Calculated properties

At the vdW-DF3-opt2 level, AgH2I4Rb (I222) shows a lowest zone-centre optic mode frequency (negative when imaginary) of 15.82 cm⁻¹.
According to r2SCAN+SOC, NbWIrCu (Pmm2) has an E_form of -0.11 eV/atom.
According to SevenNet-0+D3(BJ) (machine-learned potential), AsBa4BiO8 (Cmmm) has a G_Hill of 42.54 GPa, a Young's modulus (Voigt–Reuss–Hill average) of 110.6 GPa, a Poisson's ratio (Voigt–Reuss–Hill average) of 0.300, a v_L (polycrystal) of 4.710 km/s, a polycrystalline shear wave velocity of 2.519 km/s and an elastic Debye temperature θ_D of 325.7 K.
According to PET-OMat-S (machine-learned potential), AgNiTi (I4mm) has a lowest zone-centre optic mode frequency (negative when imaginary) of 153.1 cm⁻¹.